Q: What does r²SCAN+D4 give for a (10-13) slab of hexagonal close-packed zirconium?
A: The E_surf is 1.96 J m-2.
Measurements on Zr (α (hcp), P63/mmc) find a mean surface energy of 1.9 J/m².

Task: estimate the r2SCAN result for a (10-10) slab of Cu2CoAlO4 [P-3m1, no. 164] (non-spin-polarized).
Answer: E_surf 1.26 J m-2

Q: What does r2SCAN give for a (1 0 1) slab of CaCu2Ga8 [I4/mmm, no. 139]?
A: The E_surf is 0.89 J m-2.

Task: estimate the r²SCAN+rVV10 result for the (010) surface of NdBi2 [Cmcm].
Answer: E_surf 0.73 J m-2

Q: What does r2SCAN give for a (10-10) slab of PmCu2BS4 [P3_121, no. 152]?
A: The E_surf is 0.61 J m-2.

Task: estimate the r2SCAN result for a (2 0 1) slab of Nb2Cr2C3 [C2/m, no. 12].
Answer: E_surf 1.99 J m-2

Q: What does r2SCAN give for a (0001) slab of BeB38As38Te [P3, no. 143] (remark: may be polar)?
A: The E_surf is 2.04 J m-2.

Q: What does r2SCAN give for the (01-12) surface of CaHf(BO3)2 [R-3]?
A: The E_surf is 0.81 J m-2.

Task: estimate the r2SCAN result for a (1 1 1) slab of NbO-type tungsten mononitride.
Answer: E_surf 2.76 J m-2

Q: What does PBEsol give for a (1 1 0) slab of BaPtSi2P [I4mm, no. 107]?
A: The E_surf is 0.94 J m-2.

Q: What does r2SCAN give for a (0 0 1) slab of stannite-type Ag2ZnGeS4?
A: The E_surf is 0.46 J m-2.

Q: What does r2SCAN give for the (11-20) surface of K6Mg3As4S13 [R3c]?
A: The E_surf is 0.52 J m-2.